Crystal  Space group  Case  Functional  Remark  Result
KNaLaNbO5  No. 129  O monovacancy, site 8j at 0.02 0.02 0.68  DD-RSH-CAM  further charges may be stable  (+1/+2) double donor level above the valence band 4.79 eV; (+1/+2) double donor level below the conduction band 1.97 eV; (0/+1) donor level above the valence band 5.16 eV; donor ionization energy (0/+1) 1.60 eV
ordered Ba0.5Sr0.5AgTeF  No. 99  Te monovacancy, site 1a at 0 0 0.81  DFT-HSE06  further charges may be stable  (0/+2) transition level above the valence band 0.65 eV; (0/+2) transition level below the conduction band 1.63 eV; acceptor ionization energy (−1/0) 2.05 eV; (−1/0) acceptor level below the conduction band 0.23 eV
K2Na4Be2O5  No. 136  K monovacancy  r²SCAN with HSE06 band edges  further charges may be stable  acceptor ionization energy (−1/0) 1.40 eV; (−1/0) acceptor level below the conduction band 2.74 eV
SrZrF6  No. 67  Zr antisite on the Sr site  DFT-HSE06  further charges may be stable  (+1/+2) double donor level above the valence band 6.33 eV; (+1/+2) double donor level below the conduction band 2.39 eV; (0/+1) donor level above the valence band 7.22 eV; donor ionization energy (0/+1) 1.50 eV
Bi3InSn2Se8  No. 12  N substitutional on Se, site 4i at 0.34 0 0.32  r²SCAN+rVV10 with HSE06 band edges  -  acceptor ionization energy (−1/0) 0.00 eV; (−1/0) acceptor level below the conduction band 0.65 eV
calcium ferrite-type MgAl2O4  Pnma  Mg on Al's site, site 4c at 0.06 0.25 0.38  DFT-HSE06  further charges may be stable  acceptor ionization energy (−1/0) 0.79 eV; (−1/0) acceptor level below the conduction band 6.35 eV
In4Se3  No. 58  Br substitutional on Se, site 4g at 0.34 0.42 0  DFT-HSE06  -  (0/+1) donor level above the valence band 0.60 eV; donor ionization energy (0/+1) 0.00 eV
NaCuZrS3  Cmcm  Na vacancy  DFT-HSE06  -  acceptor ionization energy (−1/0) 0.00 eV; (−1/0) acceptor level below the conduction band 1.40 eV
monoclinic HfO2  No. 14  C substitutional on O  DFT-HSE06  the host may rearrange around C_O(+6); C_O(+6) may not be converged  (+4/+6) transition level above the valence band 2.06 eV; (+4/+6) transition level below the conduction band 3.62 eV
LaYTe3  No. 63  interstitial La  DFT-HSE06  further charges may be stable  (+2/+3) triple donor level above the valence band 0.37 eV; (+2/+3) triple donor level below the conduction band 0.20 eV; (+1/+2) double donor level above the valence band 0.48 eV; (+1/+2) double donor level below the conduction band 0.09 eV; (0/+1) donor level above the valence band 0.55 eV; donor ionization energy (0/+1) 0.02 eV
In2TeSe4  No. 87  Sn substitutional on In  r²SCAN+rVV10 with HSE06 band edges  further charges may be stable  (−1/+1) transition level above the valence band 1.44 eV; (−1/+1) transition level below the conduction band 0.61 eV
Li3DySb2  P-3m1  interstitial Li  r²SCAN with HSE06 band edges  4f levels left out  (0/+1) donor level above the valence band 0.12 eV; donor ionization energy (0/+1) 0.01 eV